Computed values

dissociative electron attachment to gas-phase IrO2(OH)2 producing IrO2(OH)⁻ and OH
functional: ωB97M-V//ωB97X-D3(BJ)
remark: not checked against measurements
thermochemical threshold at 0 K: -0.76 eV

gas-phase dissociative electron attachment e⁻ + SiMe2(SH) → SiMe2 + SH⁻
functional: B2GP-PLYP-D3(BJ)//ωB97X-D3(BJ)
remark: not checked against measurements
thermochemical threshold at 0 K: 0.72 eV

the gas-phase dissociative electron attachment e⁻ + dmamp → (CH3)2NCH2C(CH3)2 + O⁻, parent molecule: 1-dimethylamino-2-methyl-2-propoxyl radical
functional: B2GP-PLYP-D3(BJ)//ωB97X-D3(BJ)
remark: not checked against measurements
thermochemical threshold at 0 K: 2.35 eV

gas-phase reaction e + ZrCl(NH2) → Zr(NH2) + Cl⁺ + 2e
functional: r2SCAN-D4//ωB97X-D3(BJ)
remark: not checked against measurements; a ground state's spin is unsure
thermochemical threshold at 0 K: 18.44 eV

F⁻ production by DEA to gas-phase GaF2(NH2) with GaF(NH2) as the neutral fragment
functional: r2SCAN-D4//ωB97X-D3(BJ)
remark: not checked against measurements
thermochemical threshold at 0 K: 2.03 eV

gas-phase DI channel e⁻ + IrH3 → 2e⁻ + IrH2⁺ + H
functional: B2GP-PLYP-D3(BJ)//ωB97X-D3(BJ)
remark: not checked against measurements
thermochemical threshold at 0 K: 11.93 eV

gas-phase ion-pair dissociation e⁻ + ReCl5 → ReCl4⁺ + Cl⁻ + e⁻
functional: PBE0-D3(BJ)//ωB97X-D3(BJ)
remark: not checked against measurements
thermochemical threshold at 0 K: 7.35 eV

gas-phase DI channel e⁻ + ZrBr4 → 2e⁻ + ZrBr3⁺ + Br
functional: r2SCAN-D4//ωB97X-D3(BJ)
remark: not checked against measurements
thermochemical threshold at 0 K: 11.87 eV

gas-phase DI channel e⁻ + IrI(CO)3 → 2e⁻ + Ir(CO)3⁺ + I
functional: PBE0-D3(BJ)//ωB97X-D3(BJ)
remark: not checked against measurements
thermochemical threshold at 0 K: 10.76 eV

gas-phase dissociative ionization e⁻ + LaCl3(SMe2) → LaCl3⁺ + Me2S + 2 e⁻
functional: B2GP-PLYP-D3(BJ)//ωB97X-D3(BJ)
remark: not checked against measurements
thermochemical threshold at 0 K: 11.35 eV

reaction YCl3(OH2)(g) + e⁻ → YCl3⁻(g) + H2O⁺(g) + e⁻
functional: PBE0-D3(BJ)//ωB97X-D3(BJ)
remark: not checked against measurements
thermochemical threshold at 0 K: 12.01 eV

Br⁻ production by DEA to gas-phase HOBr with OH as the neutral fragment
functional: PBE0-D3(BJ)//ωB97X-D3(BJ)
remark: not checked against measurements
thermochemical threshold at 0 K: -1.22 eV

the gas-phase dissociative electron attachment e⁻ + SiCl(OH)3 → Si(OH)3 + Cl⁻
functional: PBE0-D3(BJ)//ωB97X-D3(BJ)
remark: not checked against measurements
thermochemical threshold at 0 K: 1.44 eV

gas-phase W(C2H4)(CO)4⁺ production via e⁻ + W(C2H4)(CO)5 → W(C2H4)(CO)4⁺ + CO + 2e⁻
functional: B2GP-PLYP-D3(BJ)//ωB97X-D3(BJ)
remark: not checked against measurements
thermochemical threshold at 0 K: 9.60 eV

the gas-phase dissociative ionization e⁻ + SiH3CH2SiH2Me → SiH3CH2SiHCH3 + H⁺ + 2 e⁻, parent molecule: 1,3-disilabutane
functional: ωB97M-V//ωB97X-D3(BJ)
remark: not checked against measurements
thermochemical threshold at 0 K: 17.43 eV

dissociative attachment of a free electron to IrFCl3 (gas phase, products IrFCl2⁻ and Cl)
functional: B2GP-PLYP-D3(BJ)//ωB97X-D3(BJ)
remark: not checked against measurements
thermochemical threshold at 0 K: -0.84 eV

the gas-phase dissociative ionization e⁻ + AsH2(SiMe3) → AsH(SiMe3) + H⁺ + 2 e⁻
functional: CCSD(T)//ωB97X-D3(BJ)
remark: not checked against measurements
thermochemical threshold at 0 K: 16.71 eV

gas-phase ion-pair formation e⁻ + MeCH=NH → CH2CHNH⁺ (rearranged) + H⁻ + e⁻, parent molecule: ethanimine
functional: CCSD(T)//ωB97X-D3(BJ)
remark: not checked against measurements
thermochemical threshold at 0 K: 11.37 eV

the gas-phase ion-pair formation e⁻ + Cu(acac)(PH3) → Cu(acac)⁻ + PH3⁺ + e⁻, acac: acetylacetonato
functional: PBE0-D3(BJ)//ωB97X-D3(BJ)
remark: not checked against measurements
thermochemical threshold at 0 K: 10.74 eV

gas-phase dissociative ionization e⁻ + ZnEt(NiPr2) → Zn(NiPr2)⁺ + C2H5 + 2 e⁻
functional: PBE0-D3(BJ)//ωB97X-D3(BJ)
remark: not checked against measurements; a ground state's spin is unsure
thermochemical threshold at 0 K: 9.71 eV

gas-phase dissociative ionization e⁻ + PdMe2 → PdMe + CH3⁺ + 2 e⁻
functional: ωB97M-V//ωB97X-D3(BJ)
remark: not checked against measurements
thermochemical threshold at 0 K: 11.75 eV

dissociative attachment of a free electron to CCl2Br2 (gas phase, products CClBr2⁻ and Cl)
functional: r2SCAN-D4//ωB97X-D3(BJ)
remark: not checked against measurements
thermochemical threshold at 0 K: 0.56 eV

gas-phase dissociative ionization e⁻ + GaMe2Cl → GaMeCl⁺ + CH3 + 2 e⁻
functional: ωB97M-V//ωB97X-D3(BJ)
remark: not checked against measurements
thermochemical threshold at 0 K: 10.16 eV

the gas-phase dissociative electron attachment e⁻ + SeI4 → SeI3⁻ + I
functional: ωB97M-V//ωB97X-D3(BJ)
remark: not checked against measurements
thermochemical threshold at 0 K: -3.39 eV

the gas-phase dissociative ionization e⁻ + InCpCl2 → InCl2⁺ + Cp + 2 e⁻
functional: PBE0-D3(BJ)//ωB97X-D3(BJ)
remark: not checked against measurements
thermochemical threshold at 0 K: 10.27 eV

gas-phase dissociative ionization e⁻ + ZrCl2(OMe) → ZrCl(OMe) + Cl⁺ + 2 e⁻
functional: r2SCAN-D4//ωB97X-D3(BJ)
remark: not checked against measurements; a ground state's spin is unsure
thermochemical threshold at 0 K: 18.41 eV

gas-phase dissociative electron attachment e⁻ + TiCpCl → TiCl + Cp⁻
functional: ωB97M-V//ωB97X-D3(BJ)
remark: not checked against measurements
thermochemical threshold at 0 K: 2.81 eV

gas-phase dissociative ionization e⁻ + Mo(CO)4(SMe2) → Mo(CO)4 + Me2S⁺ + 2 e⁻
functional: PBE0-D3(BJ)//ωB97X-D3(BJ)
remark: not checked against measurements
thermochemical threshold at 0 K: 9.91 eV

gas-phase dissociative electron attachment e⁻ + BMe2Br → BMeBr⁻ + CH3
functional: PBE0-D3(BJ)//ωB97X-D3(BJ)
remark: not checked against measurements
thermochemical threshold at 0 K: 3.74 eV

gas-phase dissociative ionization e⁻ + SiMe3(NH2) → SiMe3⁺ + NH2 + 2 e⁻
functional: CCSD(T)//ωB97X-D3(BJ)
remark: not checked against measurements
thermochemical threshold at 0 K: 10.90 eV

gas-phase DI channel e⁻ + SnHI → 2e⁻ + SnH⁺ + I
functional: CCSD(T)//ωB97X-D3(BJ)
remark: not checked against measurements
thermochemical threshold at 0 K: 9.93 eV

gas-phase dissociative electron attachment e⁻ + W(tBu)Cl5 → W(tBu)Cl4 + Cl⁻
functional: r2SCAN-D4//ωB97X-D3(BJ)
remark: not checked against measurements
thermochemical threshold at 0 K: -1.45 eV